Computed values

At the ωB97M-V/C-PCM//B3LYP-D4 level, the aqueous cleavage of the Si-Si bond of SiH2(OH)-SiH2CH3 (a cluster model of carbon-doped silicon) by OH⁻ (3 extra explicit H2O, [etchant] = 1 M, associative pathway) (remark: this method missed its lab check; the change with temperature is unreliable) shows a log10 of the Eyring rate per bond in s⁻¹ (80 °C, 1 mol/L of etchant) of 5.4.
According to DFT-r2SCAN, an O atom (bonded to 2 In and 1 Zn at 1.87 to 2.05 Å) in non-crystalline InGaZnO4 (no defects, quench #5) (remark: such values missed their lab check; a learned potential made the glass) has a quadrupole coupling C_Q of ¹⁷O of 4.87 MHz and a field-gradient asymmetry η of 0.68.
According to ωB97M-V//ωB97X-D3(BJ), the gas-phase dissociation RuCp(SiH3)(CO)⁻ (rearranged) → RuCp(CO) + SiH3⁻ (remark: not checked against measurements) has a dissociation energy at 0 K of 3.32 eV.
At the transition-state theory on ωB97M(2)//PBE0-D3(BJ) level, the gas-phase reaction SeH(OtBu) → Se + tBuOH (remark: not checked against measurements; the products need a change of spin) shows a log10 of the high-pressure rate constant in s⁻¹ (200 °C) of -5.2, a log10 of the high-pressure rate constant in s⁻¹ (300 °C) of -2.0 and a log10 of the high-pressure rate constant in s⁻¹ (400 °C) of 0.3.